Simulation summary

We ran HSE06 on r2SCAN geometries on an O atom (bonded to 2 In and 2 Zn; 3.14 Å from the defect) at an O vacancy holding one H (charge +1; as H on metal; the missing O was bonded to 1 Ga and 3 Zn; nearest metals Zn at 1.8 Å, Zn at 2.0 Å, Zn at 2.3 Å, Ga at 2.9 Å and Zn at 3.4 Å) in amorphous In-Ga-Zn oxide (In:Ga:Zn = 2:1:3) (remark: such values missed their lab check; a learned potential made the glass) and found that its quadrupole coupling C_Q of ¹⁷O is 1.66 MHz.
When Si-terminated TaSi2(10-12) with 15.7 Si per nm² preadsorbed plus adsorbed atomic Ta (lateral cell area: 1.53 nm²) is calculated with rev-vdW-DF2 (remark: the surface itself rearranges; the layer rearranges into a lower form than its reference; an adsorbed state may be short-lived; the layer is metastable), the shortest bond from adsorbate Ta to surface Si is 2.42 Å and the shortest bond from adsorbate Ta to surface Ta is 3.08 Å.
When Mo on the Si site at the (011) twin boundary in MnP-type NiSi (GB solute coverage = 1.51 atoms nm⁻²) is calculated with r2SCAN + Landauer transport (remark: this method missed its lab check on pure metals' clean boundaries; the solute hardly binds there; the solute's site lies off the boundary plane; the solute changed the boundary's structure; may not be converged), the specific resistance added to the clean boundary's is 0.11 fΩ m², the specific resistance is 1.95 fΩ m², the mean electron reflection probability is 52.4 % and the Landauer conductance per area is 0.2683 ×10¹⁵ S/m².
We ran DFT (r2SCAN) on a Zn atom (bonded to 4 O; 3.14 Å from the defect) at an O vacancy holding one H (charge +1; as H on metal; the missing O was bonded to 4 Zn; nearest metals Zn at 1.9 Å, Zn at 1.9 Å, Zn at 2.4 Å, Zn at 3.1 Å and Zn at 3.2 Å) in amorphous indium-zinc oxide (1:2 In:Zn) (remark: not checked against measurements; a learned potential made the glass; without the cell's charged background, about 0.2 eV higher per unit of positive charge; with the core hole its sign may differ) and found that its initial-state Zn 1s binding-energy shift (relative to its element's mean in the defect-free film) is 0.26 eV and its initial-state Zn 1s binding-energy shift (relative to the same atom without the defect) is 0.19 eV.
We ran PBEsol (partly with r2SCAN force constants) + T-matrix and Boltzmann transport on a substitutional I dopant (I_Si) in diamond cubic Si (No. 227) (defect charge +2, spin moment 1 μ_B, 1×10²⁰ defects per cm³, 300 K, BTE-RTA, phonon-electron scattering not included) (remark: the same calculation in r2SCAN missed its lab check on dopants that give free carriers; leaves out scattering by the defect's spin or reorientation; from a small supercell, whose images affect the defect strongly) and found that its phonon frequency (below which 50% of the heat is carried) is 1.3 THz and its phonon mean free path (below which 50% of the heat is carried) is 620 nm.
We ran r2SCAN on HSE06 geometries on Cr on the Zr site (Cr_Zr) in m-ZrO2 (charge 0, spin 1, about C1 symmetry, nucleus: O with 1 Cr at 2.02 Å and 3 Zr at 2.19 to 2.30 Å, 2.02 Å from the atom with the most spin) and found that its quadrupole coupling eQVzz/h of ¹⁷O is -2.15 MHz and its net spin on the atom (in its Voronoi cell) is -0.013 electrons.
When cyclo[CCH2CHCHCCHCHCH]* → cyclo[CCHCHCHCCHCHCH]* + H* on Rh(100) is calculated with RPBE//rev-vdW-DF2 (remark: not checked against measurements), the reaction energy (each species adsorbed separately) is -0.05 eV.
We ran harmonic transition-state theory on r2SCAN+rVV10//rev-vdW-DF2 on the reaction Cu(CH3N(CH3)CH2C(CH3)O)(dmap)* → Cu(dmap)* + CH3N(CH3)CH2C(CH3)O* on Al/Cu-terminated η2-CuAl(001) (axes b < c < a) (dmap: 1-dimethylamino-2-propoxide) (remark: the same calculation in rev-vdW-DF2 missed its lab check on barriers; the saddle has no imaginary mode on a rigid slab) and found that its log10 of the forward rate constant in s⁻¹ (200 °C) is 3.5, its log10 of the forward rate constant in s⁻¹ (300 °C) is 5.1, its log10 of the forward rate constant in s⁻¹ (400 °C) is 6.3 and its log10 of the backward rate constant in s⁻¹ (300 °C, per site at unit coverages) is -4.0.
When an O atom (bonded to 1 In and 2 Ga; 3.20 Å from the defect) at an O vacancy with one H 3.4 Å away (charge +1; as H on metal; the missing O was bonded to 1 In and 3 Ga; the metals nearest to the vacant site are Ga at 1.8 Å, Ga at 2.0 Å, Ga at 2.2 Å, In at 2.7 Å and Ga at 3.3 Å) in amorphous indium-gallium oxide (1:2 In:Ga) is calculated with DFT (r2SCAN) (remark: such values missed their lab check; a learned potential made the glass), the quadrupole coupling C_Q of ¹⁷O is 5.48 MHz and the field-gradient asymmetry η is 0.19.
When one H2O molecule in non-crystalline ZnSnO3 is calculated with r2SCAN+rVV10 (remark: not checked against measurements; a learned potential made the glass; for the intact gas, which may also react with the glass; may be too low, as a cell with no path isn't counted; in some cells the energy may include a settling of the glass, or a lower site may be missing), the barrier to diffusion (highest point of the easiest path through the glass, relative to the lowest site, median from one cell) is 3.14 eV and the barrier to diffusion with zero-point energy (highest point of the easiest path through the glass, relative to the lowest site, median from one cell) is 3.09 eV.
We ran CCSD(T)//ωB97X-D3(BJ) on gaseous Si(iBu)Cl3 (name: trichloro(isobutyl)silane) (remark: not checked against measurements) and found that its vertical ionization energy is 10.97 eV, its adiabatic ionization energy is 10.06 eV and its anion vertical detachment energy is 2.46 eV.
We ran hybrid DFT (HSE06) on Au on the In site (Au_In) in zinc-blende InP (No. 216) (charge-state-specific ground-state geometry) and found that its lowest principal value of the elastic dipole (positive if it expands the crystal) (charge -1, Fermi level at the valence band top) is -6.8 eV, its middle principal value of the elastic dipole (positive if it expands the crystal) (charge -1, Fermi level at the valence band top) is -1.8 eV and its highest principal value of the elastic dipole (positive if it expands the crystal) (charge -1, Fermi level at the valence band top) is -1.8 eV.
When Ga_Si near the interface of the SiO2-capped polar faces of GaN (N-face (000-1) GaN/a-SiO2 interface 2, site 2.0 Å into the SiO2, bonded to 1 N + 3 O) is calculated with HISS (remark: one site in one model; shallow levels aren't counted), the stable charge with the Fermi level at the VBM of GaN is 1 e and the stable charge with the Fermi level at the CBM of GaN is -1 e.
When an unsupported 8-cation-layer (011) slab cleaved from ferroelectric o-Hf0.5Zr0.5O2 (Pca21) ([001] polar axis, Hf and Zr on alternating atomic planes, coverage per 37 Å² of 1 NH2⁻ (positive face) and 1 H⁺ (negative face)) is calculated with HSE06 on r2SCAN+rVV10 geometries (remark: not checked against measurements; the bare film is only metastable; sensitive to the arrangement of H), the change in ionisation energy from the bare film (from the bulk band edge, mean of both faces) is 0.41 eV.
When Mg on the Sn site (Mg_Sn) in rutile SnO2 (No. 136) (spin state with total moment 2 μB for defect charge 0 and 1 μB for defect charge -1) is calculated with DFT (r2SCAN) (remark: the spin is unsure; a lower electronic state was found; depends on the cell's size; from an extrapolated curve; such barriers missed their lab check, and real ones can be far lower), the classical capture barrier from the configuration-coordinate curves (electron capture at charge 0) is 1.06 eV.
We ran DFT (r2SCAN) on an extra Co atom in amorphous Si4O5N2 (charge -1, mean over cells' lowest sites) (remark: a learned potential made the glass) and found that its Bader charge of Co is 0.35 e and its net spin moment is 2 μB.